HSE06 on r2SCAN geometries run on bulk ZnTe (F-43m) in which Ga substitutes for 6.25% of the Zn (N_Ga = 1.1×10²¹ cm⁻³), neutral dopants in a periodic supercell, lattice constants fixed at the undoped r2SCAN+rVV10 values, without SOC (remark: not checked against measurements; its carriers are neither clearly free nor bound) finished: mean energy of the minority-spin Ga s level in the conduction band (above the valence band edge) = 2.42 eV, bottom of the minority-spin Ga s level in the conduction band (above the valence band edge) = 2.26 eV, top of the minority-spin Ga s level in the conduction band (above the valence band edge) = 2.48 eV, filling of the minority-spin Ga s level in the conduction band = 0.0 %, share on Ga of the minority-spin Ga s level in the conduction band = 32 %